{"compound": "HfCp2Cl2 adsorbed on amorphous Si3N4 with 4.3 NH2 and 4.3 NH per nm²", "system": "coverage 0.86 × 10¹⁴ cm⁻², molecular state", "method": "r2SCAN+rVV10", "remark": "one small patch, and a learned potential made the glass; the surface is metastable, as it has a lower form", "shortest adsorbate-surface H(ads)···N(surf) contact (non-bonded) [Å]": 2.30, "largest adsorption-induced change in Hf-Cl bond length [Å]": 0.046, "largest adsorption-induced change in Hf-C bond length [Å]": -0.036}